Calculations on SiGe (I212121) with PET-OMat-S (machine-learned potential) yield an average volume per atom of 22 Å³/atom.